| Crystal | Case | Functional | Remark | log10 of the reactive uptake coefficient at 300 °C, excluding site blocking by the layer |
|---|---|---|---|---|
| the reaction N2O* → N2* + O* on Ru(0001) precovered with 0.6 cymene per nm² | 1.59 nm² cell, cymene: p-cymene | harmonic transition-state theory on optB88-vdW//rev-vdW-DF2 | the same calculation in rev-vdW-DF2 missed its lab check on clean surfaces' barriers; any barrier to entering the layer is left out | 0.0 |
| reaction MoH2Cp2* → MoH2(cyclo[CCHCHCHCH])(Cp)* + H* on Mo(110) precovered with 10.3 CO per nm² | lateral cell area: 1.75 nm² | harmonic transition-state theory on RPBE//rev-vdW-DF2 | the barrier may be far too high, as the path may not begin at the reactant's lowest pose; any barrier to entering the layer is left out; may be too fast, as any rise to the separated fragments isn't counted | -32.0 |